formula  case  theory  remark  result
α-cristobalite SiO2(101) with 4.9 Q³ silanols/nm²  Cl atom (in Cl3H2MoO2; bonded to Mo; one of 3 alike) of the adsorbed product of the step O-MoOCl3* + H2O → O-MoCl3(OH)2* (earlier: MoOCl4 binds at O-H and loses Cl as HCl), coverage 0.61 per nm²  HSE06 ΔSCF on r²SCAN+rVV10 geometries  its lab check passed, but had no case like this; the product may have lower forms  BE(Cl 2p3/2) relative to E_vac of the surface prior to adsorption (single-line experimental calibration) 204.85 eV
an O vacancy in amorphous In-Ga-Zn oxide (In:Ga:Zn = 1:2:1)  171-atom sample no. 2, Fermi level at the conduction band minimum, against ½O2  DFT-HSE06  a learned potential made the glass; not checked against measurements  E_form (q = 0, most stable site) 2.53 eV